HSE06 on r²SCAN geometries gives an O atom (bonded to 3 Ga; 2.70 Å from the defect) (the higher in coupling of 2 such) at interstitial H (charge -1; as H on metal; nearest metals Ga at 1.6 Å, Ga at 2.0 Å, Ga at 2.7 Å, Ga at 2.9 Å and Ga at 2.9 Å) in amorphous Ga2O3 (remark: such values missed their lab check; a learned potential made the glass; usually not the lowest form at this charge) a C_Q(¹⁷O) of 5.81 MHz. HSE06 on r²SCAN geometries gives an O atom (bonded to 2 In and 1 Ga at 1.84 to 2.57 Å) in a-In-Ga-O (cation ratio In:Ga = 2:1) (defect-free, quenched sample 8) (remark: such values missed their lab check; a learned potential made the glass) a C_Q(¹⁷O) of 4.65 MHz. DFT-r2SCAN predicts that an O atom (bonded to 3 Ga at 1.79 to 1.98 Å) in amorphous In-Ga oxide (In:Ga = 1:5) (defect-free, quenched sample 5) (remark: such values missed their lab check; a learned potential made the glass; the sign means little, as η is near 1) has a C_Q(¹⁷O) of 4.12 MHz and a quadrupole asymmetry parameter η of 0.91. LAK on r²SCAN geometries gives an O atom (bonded to 1 In and 3 Ga; to 1 In and 2 Ga without the defect; 2.77 Å from the defect) at interstitial H (charge -1; as a hydroxyl; nearest metals Ga at 2.4 Å, Ga at 2.6 Å, In at 2.6 Å, Ga at 2.7 Å and In at 3.0 Å) in amorphous In-Ga oxide (In:Ga = 1:2) (remark: such values missed their lab check; a learned potential made the glass; metals trap two of the electrons, and in HSE06 such forms are almost never as stable as charge +1) a C_Q(¹⁷O) of -4.04 MHz. DFT-r2SCAN predicts that an O atom (bonded to 4 In; 3.00 Å from the defect) at interstitial H (charge -1; as H on metal; nearest metals In at 1.9 Å, In at 2.8 Å, In at 2.8 Å, In at 3.1 Å and In at 3.5 Å) in am-In2O3 (remark: such values missed their lab check; a learned potential made the glass; usually not the lowest form at this charge) has a C_Q(¹⁷O) of -3.37 MHz and a quadrupole asymmetry parameter η of 0.46. LAK on r²SCAN geometries gives an O atom (bonded to 2 In and 1 Ga; 3.60 Å from the defect) at an O vacancy with one H 2.1 Å away (charge -1; as H on metal; the missing O was bonded to 2 In and 1 Ga; the metals nearest to the vacant site are Ga at 1.5 Å, In at 1.7 Å, In at 2.3 Å, Ga at 3.8 Å and In at 3.9 Å) in amorphous InGaZnO_x (In/Ga/Zn molar ratio 2/1/1) (remark: such values missed their lab check; a learned potential made the glass; metals trap two of the electrons, and in HSE06 such forms are almost never as stable as charge +1) a C_Q(¹⁷O) of 3.47 MHz. DFT-r2SCAN predicts that an O atom (bonded to 1 In and 3 Zn at 1.94 to 2.13 Å) in a-In-Zn-O (cation ratio In:Zn = 1:5) (defect-free, quenched sample 4) (remark: such values missed their lab check; a learned potential made the glass) has a C_Q(¹⁷O) of 1.75 MHz and a quadrupole asymmetry parameter η of 0.78. LAK on r²SCAN geometries gives an O atom (bonded to 4 Zn; 2.90 Å from the defect) at interstitial H (charge -1; as a hydroxyl; nearest metals Ga at 2.4 Å, Zn at 2.4 Å, Zn at 2.8 Å, Zn at 3.0 Å and Zn at 3.1 Å) in amorphous Ga-Zn oxide (Ga:Zn = 1:5) (remark: such values missed their lab check; a learned potential made the glass; metals trap two of the electrons, and in HSE06 such forms are almost never as stable as charge +1; includes a lasting rearrangement of the glass) a C_Q(¹⁷O) of 2.49 MHz. HSE06 on r²SCAN geometries gives an O atom (bonded to 2 In and 1 Ga at 1.81 to 2.14 Å) in amorphous InGaZnO_x (In/Ga/Zn molar ratio 1/3/6) (defect-free, quenched sample 8) (remark: such values missed their lab check; a learned potential made the glass) a C_Q(¹⁷O) of 4.09 MHz. DFT-r2SCAN predicts that an O atom (bonded to 1 In and 2 Zn; 2.63 Å from the defect) at interstitial H (charge -1; as a hydroxyl; nearest metals Zn at 2.3 Å, Zn at 2.4 Å, Zn at 2.7 Å, In at 2.7 Å and In at 3.0 Å) in a-In-Zn-O (cation ratio In:Zn = 2:1) (remark: such values missed their lab check; a learned potential made the glass; it may ionize in a larger cell; metals trap two of the electrons, and in HSE06 such forms are almost never as stable as charge +1; the sign means little, as η is near 1) has a C_Q(¹⁷O) of -5.45 MHz and a quadrupole asymmetry parameter η of 0.95. DFT-r2SCAN gives an O atom (bonded to 1 Ga and 3 Zn; 2.64 Å from the defect) at an O vacancy holding one H (charge +1; as H on metal; the missing O was bonded to 2 In and 2 Zn; nearest metals Zn at 1.9 Å, Zn at 2.0 Å, In at 2.2 Å, In at 2.4 Å and Ga at 3.3 Å) in amorphous InGaZnO_x (In/Ga/Zn molar ratio 5/1/3) (remark: such values missed their lab check; a learned potential made the glass) a C_Q(¹⁷O) of 3.17 MHz and a quadrupole asymmetry parameter η of 0.46. LAK on r²SCAN geometries predicts that an O atom (bonded to 1 Ga and 2 Zn; 2.72 Å from the defect) at interstitial H (charge +1; as a hydroxyl; nearest metals Zn at 2.5 Å, Ga at 2.5 Å, Ga at 2.5 Å, Ga at 2.6 Å and Zn at 2.8 Å) in amorphous Ga-Zn oxide (Ga:Zn = 1:1) (remark: such values missed their lab check; a learned potential made the glass; includes a lasting rearrangement of the glass) has a C_Q(¹⁷O) of 3.51 MHz. HSE06 on r²SCAN geometries gives an O atom (bonded to 3 In and 1 Ga; 3.14 Å from the defect) at an O vacancy holding one H (charge +1; as H on metal; the missing O was bonded to 2 In and 1 Ga; nearest metals Ga at 1.7 Å, In at 2.4 Å, In at 2.6 Å, In at 3.3 Å and In at 3.6 Å) in amorphous In-Ga-Zn oxide (In:Ga:Zn = 4:1:1) (remark: such values missed their lab check; a learned potential made the glass; the sign means little, as η is near 1) a C_Q(¹⁷O) of 2.05 MHz. DFT-r2SCAN gives an O atom (bonded to 1 Ga and 2 Zn at 1.79 to 1.95 Å) in amorphous InGaZnO_x (In/Ga/Zn molar ratio 1/4/1) (defect-free, quenched sample 7) (remark: such values missed their lab check; a learned potential made the glass) a C_Q(¹⁷O) of 3.55 MHz and a quadrupole asymmetry parameter η of 0.74. HSE06 on r²SCAN geometries predicts that an O atom (bonded to 2 Ga and 1 Zn; 3.81 Å from the defect) at interstitial H (charge -1; as a hydroxyl; nearest metals Ga at 2.4 Å, Zn at 2.5 Å, Ga at 2.7 Å, Zn at 2.8 Å and Ga at 2.9 Å) in a-Ga-Zn-O (cation ratio Ga:Zn = 2:1) (remark: such values missed their lab check; a learned potential made the glass; metals trap two of the electrons; includes a lasting rearrangement of the glass) has a C_Q(¹⁷O) of 4.93 MHz. DFT-r2SCAN predicts that an O atom (bonded to 3 Ga; 3.27 Å from the defect) at an O vacancy holding one H (charge -1; as H on metal; the missing O was bonded to 2 Ga and 1 Zn; nearest metals Ga at 1.6 Å, Ga at 1.6 Å, Zn at 2.3 Å, Ga at 2.9 Å and Ga at 3.1 Å) in amorphous Ga-Zn oxide (Ga:Zn = 5:1) (remark: such values missed their lab check; a learned potential made the glass; metals trap two of the electrons) has a C_Q(¹⁷O) of 5.58 MHz and a quadrupole asymmetry parameter η of 0.55.